First-principles data

PET-OMat-S (machine-learned potential) predicts that the Pd2CoMn(110) surface [Pmmm] (4.4 Å thick film) has a surface energy per unit area of 1.43 J m-2. PBE+D3 predicts that the ordered AlP0.5As0.5(11-20) surface [R3m] (17.7 Å thick film) (remark: doubtful: it includes the strain energy of another functional's geometry) has a surface energy per unit area of 1.00 J m-2. PBEsol+D3(BJ) gives the rh-In2O3(0001) surface (9.7 Å thick film) (remark: doubtful: it includes the strain energy of another functional's geometry) a surface energy per unit area of 1.51 J m-2. PBE+D4 predicts that the wurtzite InP(11-20) surface (8.3 Å thick film) (remark: doubtful: it includes the strain energy of another functional's geometry) has a surface energy per unit area of 0.72 J m-2. Experiment gives InP (F-43m) a surface energy of 0.86 J/m² (single crystal, (110) face, indentation bend fracture). r2SCAN+SOC gives the (10-10) surface of ThRhAl [P-62m] (6.1 Å film) (remark: doubtful: it includes the strain energy of another functional's geometry) a surface energy per unit area of 1.55 J m-2. PET-OMat-S (machine-learned potential) gives the AlInNSb(11-20) surface [P3m1] (3.9 Å thick film) a surface energy per unit area of 0.15 J m-2. GGA-PBE gives the ordered Mg0.75Cd0.25(111) surface [Pm-3m] (5.0 Å thick film) (remark: doubtful: it includes the strain energy of another functional's geometry) a surface energy per unit area of 0.49 J m-2. MACE-MPA-0 (machine-learned potential) gives the (11-20) surface of TaSnS2 [P63/mmc] (8.2 Å film) a surface energy per unit area of 1.00 J m-2. r²SCAN predicts that the vacancy-ordered double perovskite SnCs2I6(111) surface (7.0 Å thick film) (remark: doubtful: it includes the strain energy of another functional's geometry) has a surface energy per unit area of 0.06 J m-2. LDA predicts that the β-tin Si(001) surface (8.6 Å thick film) (remark: doubtful: it includes the strain energy of another functional's geometry) has a surface energy per unit area of 1.26 J m-2. As measured, Si (Fd-3m) has a surface energy of 1.24 J/m². rev-vdW-DF2 predicts that the zincblende InSb(110) surface (11.5 Å thick film) (remark: doubtful: it includes the strain energy of another functional's geometry) has a surface energy per unit area of 0.48 J m-2. LDA gives the (101) surface of Ca3Cu2O4Cl2 [I4/mmm] (11.4 Å film) (remark: doubtful: it includes the strain energy of another functional's geometry) a surface energy per unit area of 1.23 J m-2. GGA-PBEsol predicts that a (10-11)-oriented surface of gray antimony (Sb) (7.2 Å thick film) (remark: doubtful: it includes the strain energy of another functional's geometry) has a surface energy per unit area of 0.39 J m-2. r²SCAN predicts that the V2O5(010) surface [Pmmn] (5.8 Å thick film) (remark: doubtful: it includes the strain energy of another functional's geometry) has a surface energy per unit area of 0.63 J m-2. GGA-PBEsol gives the Sn3Mg2O8(100) surface [C2/m] (9.9 Å thick film) a surface energy per unit area of 0.54 J m-2. GGA-PBE predicts that the (110) surface of NaAlAsI [Fmmm] (5.9 Å film) has a surface energy per unit area of 0.18 J m-2. CHGNet 0.3.0 (machine-learned potential) predicts that the (001) surface of alpha-cristobalite SiO2 [P41212] (10.7 Å film) has a surface energy per unit area of 1.85 J m-2. As measured, SiO2 (phase not stated) has a mean surface energy of 0.307 J/m² (silica). GGA-PBEsol gives the hexagonal La2O3(001) surface (12.1 Å thick film) a surface energy per unit area of 0.77 J m-2. PET-MAD-S 1.6+D3(BJ) (machine-learned potential) gives the GaZnPS(11-20) surface [R3m] (7.6 Å thick film) a surface energy per unit area of 0.87 J m-2. EAM (force field) gives the (001) surface of WPt [Pmma] (5.0 Å film) a surface energy per unit area of 1.86 J m-2. PET-OMat-S (machine-learned potential) predicts that the FeMo(010) surface [Cmme] (8.3 Å thick film) has a surface energy per unit area of 2.47 J m-2. r2SCAN+D3(BJ)-ATM predicts that the ScLa3(100) surface [Imm2] (3.6 Å thick film) (remark: doubtful: it includes the strain energy of another functional's geometry) has a surface energy per unit area of 0.98 J m-2. GGA-PBE predicts that the AlIn2Sb3(11-20) surface [P3m1] (9.0 Å thick film) (remark: doubtful: it includes the strain energy of another functional's geometry) has a surface energy per unit area of 0.35 J m-2. GGA-PBEsol gives the Fe2Cr(10-10) surface [P-3m1] (6.9 Å thick film) a surface energy per unit area of 3.37 J m-2.